Zn3Hg2S4Se(010) surface (Imm2), 7.9 Å thick film
functional: PBEsol
ionization energy: 5.35 eV

carbon (Fmmm), 2D slab, 3L
functional: rVV10
theoretical band gap: 0.00 eV
experiment: C (graphene): band gap = 0.0 eV (monolayer, large-area graphene, zero-gap)

alpha-PdBi2(010) surface (C2/m), 4.3 Å thick film
functional: PBE
electron work function: 3.96 eV

C49 titanium disilicide(001) surface (Cmcm), 8.9 Å thick film
functional: PBEsol
density of states within about 0.2 eV of the Fermi energy: 0.346 states/eV per atom

Al5Cu3AuAg (Cm)
functional: PBE
V/N: 15.5 Å^3/atom

Ga6Se3TeS2, sheet
functional: PBEsol
remark: doubtful: the cell and its end members may not have kept one structure
mixing enthalpy ΔH_mix with respect to Ga2SeS and Ga2SeTe in the same 2D structure: -9.068 meV atom⁻¹

TaTiSiGe (Pmm2)
functional: r2SCAN
density of states within about 0.4 eV of the Fermi energy: 0.452 states/eV per atom

ordered Hf0.5Ti0.5Si(010) surface (P2_1/m), 5.6 Å thick film
functional: r2SCAN
remark: doubtful: it includes the strain energy of another functional's geometry
surface energy: 1.92 J/m^2

AuScGe (P4/nmm)
functional: PBE
remark: doubtful
density of states within about 0.2 eV of the Fermi energy: 0.387 states/eV per atom

NaZnH3 (Pm-3m), Cd substituting for Na, 1 in 8
functional: PBEsol
density of states within about 0.4 eV of the Fermi energy: 0.110 states/eV per atom

SnCa (Cmcm)
functional: PET-OMat-S (machine-learned potential)
enthalpy of formation: -0.66 eV per atom
experiment: formation enthalpy = -38 kcal/mol (298 K)

BiSbTe3, neutral Te vacancy (VTe) (next to 2 Bi and 1 Sb) in a sheet, 20-atom cell, chemical potentials of the pure elements
functional: PET-OMat-S+D3(BJ) (machine-learned potential)
E_f: 1.36 eV

GeIn2Te4, 2D slab
functional: r2SCAN
lattice parameter a: 4.254 angstrom
thickness t measured between outermost atomic centres: 10.37 angstrom

ordered Ge0.5Si0.5O2(100) surface (P2_1), 8.8 Å thick film
functional: PBE
average nearest-neighbor distance ⟨dNN⟩: 1.637 angstrom
distance between the top and bottom atomic planes of the slab: 6.989 angstrom
minimum interatomic distance: 1.577 angstrom

NiPtCo, film, in (001) orientation,, thickness ≈ 13 Å, indexed as {0001} in the underlying hexagonal cell
functional: PW91
electron work function: 5.04 eV

TaHfC2 (R-3m)
functional: optB88-vdW
density of states within about 0.4 eV of the Fermi energy: 0.274 states/eV per atom